First-principles data

* beta-tridymite SiO2 (P63/mmc): DFT (r2SCAN) (remark: doubtful) hole mass (harmonic mean over directions) 1.471 m_e
* trigonal Be2CdMgS4 (P3m1): WC hole mass (harmonic mean over directions) 0.570 m_e
* triclinic Ti4CaSrO10 (P1), biaxially strained by -2% in the (100) plane: DFT (PBEsol) (remark: doubtful) hole mass (harmonic mean over directions) 2.995 m_e
* monoclinic Au2AgCsSe2 (C2/c): DFT (PBEsol) hole mass (harmonic mean over directions) 0.420 m_e, energy relative to the C2/m order with 67% unlike pairs 1.493 meV/atom
* monoclinic Ca2Nb2O7 (calcium pyroniobate) (C2/m), biaxially strained by +1% in the (001) plane: DFT (r2SCAN) (remark: doubtful) hole mass (harmonic mean over directions) 2.343 m_e
* orthorhombic CO2 (carbon dioxide) (Pbcn): vdW-DF2 (remark: doubtful) hole mass (harmonic mean over directions) 3.107 m_e
* orthorhombic POBr3 (phosphoryl tribromide) (Pmn21): rev-vdW-DF2 (remark: doubtful) hole mass (harmonic mean over directions) 1.689 m_e
* tetragonal strontium molybdate(VI), external pressure of 12 GPa: GLLB-SC (remark: doubtful) hole mass (harmonic mean over directions) 3.039 m_e
* tetragonal CdPb4SeTe4 (I4/mmm): DFT (PBEsol) (remark: doubtful) hole mass (harmonic mean over directions) 0.138 m_e
* orthorhombic TiCu2Se2Te (Imm2): DFT (LDA) hole mass (harmonic mean over directions) 0.601 m_e
* monoclinic Tl3RbCs2I6 (C2/m): MS2 (remark: doubtful) hole mass (harmonic mean over directions) 2.931 m_e
* trigonal Zn4CdMgSe6 (P3m1), -2.25% uniaxial deformation along [1-100]: GLLB-SC hole mass (harmonic mean over directions) 0.450 m_e